Simulation summary

1. Ga4SSe3 (No. 8), free-standing 2D crystal, 1 monolayer: revTPSS (remark: doubtful) ionization energy 5.92 eV
2. Co (Fm-3m): LDA lattice constant a 3.427 Å, density 9.729 g/cm³, mean distance to the nearest neighbour 2.423 Å, mean distance from Co to its 12 nearest neighbours 2.423 Å; vs observed: a = 3.544 Å (β, fcc, 298 K), density = 8.7 g/cm³ (β, 293 K)
3. Fe2CoNi2 (I4/mmm), (110) surface, 7.0 Å film: PBEsol surface energy 2.76 J/m²
4. BiBr4I2Sb, free-standing 2D crystal: MACE-MPA-0 (machine-learned potential) formation energy -0.80 eV per atom
5. Mg2SSe (No. 119), substitutional nitrogen on the sulfur site (N_S), substituted fraction x = 1/8: PET-OMat-S (machine-learned potential) substitution energy 2.81 eV
6. MoSe4Ta (No. 187), substitutional arsenic on the selenium site (As_Se) (next to 3 Ta), substituted fraction x = 1/16: r2SCAN+rVV10 (remark: doubtful: it includes the strain energy of another functional's geometry) substitution energy 1.79 eV
7. GeO4Si (No. 65): SevenNet-l3i5+D3(BJ) (machine-learned potential) bulk modulus 258 GPa
8. AlAs2Ga (No. 8), neutral arsenic vacancy defect (Vac_As) (site 6 of 8), cell size N_atoms = 32: PBEsol mean outward shift of the defect site's first shell of neighbours -0.190 Å, largest shift of a host atom 0.611 Å